We ran HSE06 on r²SCAN geometries on an H atom (neighbours Ga at 1.54 Å (which has 4 O); nearest O at 2.46 and 2.53 Å) at interstitial H (charge -1; as H on metal; nearest metals Ga at 1.5 Å, Zn at 2.3 Å, Ga at 2.5 Å, Ga at 2.9 Å and Zn at 3.0 Å) in amorphous InGaZnO₄ (a-InGaZnO₄) (remark: such values missed their lab check, which had only other elements; a learned potential made the glass; the structure isn't a minimum in HSE06; usually not the lowest form at this charge) and found that its ²H C_Q is 0.080 MHz and its quadrupolar asymmetry parameter ηQ is 0.06.